Simulation summary

With PBEsol, we obtain for ordered Sn₀.₄Si₀.₆ (Cm) (ε_biax = -1% in the (001) plane) (remark: without LO-TO splitting) a top zone-centre optical mode of 476 cm^-1.
With PET-OMAD-S (machine-learned potential), we obtain for ordered Hf₀.₅Ti₀.₅GeSi (F222) a bulk modulus K of 126 GPa.
Calculations on an ultrathin sheet of GeS (-2% in-plane biaxial strain) with PBE yield an electron affinity (EA) of 3.41 eV.
Calculations on H2CdGeO4 (Pm) (-0.5% biaxial strain in the (001) plane) with MACE-MPA-0 (machine-learned potential) yield an average volume per atom of 9.4 Å^3/atom.
With PET-OMAD-S (machine-learned potential), we obtain for hcp Re (P6₃/mmc) (+1.5% biaxial (0001) strain at constant perpendicular cell length) an E(ε) − E(0) of 16.23 meV per atom and a direction-averaged in-plane stress σip (positive for tension) of 11.63 GPa.
With revPBE, we obtain for N₂TaTi (P4/mmm) a density of states N(E) averaged over approximately EF ± 0.2 eV of 0.444 states/eV per atom and a mean Fermi speed of 8.396 10⁵ m/s.
Calculations on PtTe (R-3m) (+1.5% biaxial strain in the (0001) plane) with rev-vdW-DF2 yield a relative change in the (0001) interplanar spacing of -1.971 %.
Calculations on In3AlP2As2 (R3m) with PBE yield a theoretical minimum vertical band gap of 0.323 eV.
With rSCAN, we obtain for PtSn4 (Ccce) (+1.5% biaxial strain in the (001) plane) (remark: doubtful) a density of states N(E) averaged over approximately EF ± 0.2 eV of 0.325 states/eV per atom and an E(ε) − E(0) of 3.557 meV per atom.
With PBE, we obtain for FePt (Pm-3m) (with the lattice vectors of FeNi) an average nearest-neighbour interatomic distance of 2.469 Å and an average distance from the Pt site to its 8 nearest neighbors of 2.469 Å.
With PET-OMat-S (machine-learned potential), we obtain for In3PSb2 (P3m1) a lowest Γ-point phonon frequency excluding acoustic modes (imaginary reported as negative) of 27.13 cm^-1.
Calculations on NbO₆Pb₂Sn (P4/mmm) with PBEsol yield a ρ_calc of 8.850 g/cm^3, an average nearest-neighbour interatomic distance of 2.182 Å, a cell length a of 4.077 Å, a unit cell dimension c of 8.152 Å and an average distance from the Nb site to its 6 nearest neighbors of 2.016 Å.
Calculations on an ultrathin sheet of PtSe₂ (+0.75% in-plane biaxial strain) with PBE (remark: doubtful: it includes the strain energy of another functional's geometry) yield an E(ε) − E(0) of -3.652 meV per atom.
With PBEsol, we obtain for O₆Pb₂ScTa (Amm2) an E_form of -2.41 eV per atom.
Calculations on CdSnO3 (Cm) (+2% biaxial strain in the (100) plane) with PBE yield a first-shell Cd bond distance (max.) of 2.339 Å and a relative change in the (100) interplanar spacing of -1.544 %.
With RPBE, we obtain for an ultrathin sheet of Br₂NiO₂Ti a total magnetic moment per atom of 0.33 μ_B/atom.